First-principles data

Within rev-vdW-DF2, the reaction CCHCHCHC(C)CC* → CCHCHCHCC* + C2* on Mo(321) is found to have a d_TS(C–C) of the breaking bond of 1.95 angstrom, a modulus of the imaginary harmonic frequency of the transition structure on a rigid slab of 365 cm⁻¹, a Q_ads^TS (Bader, net) of -3.61 e and a ZPE difference between transition state and initial state of -0.05 eV.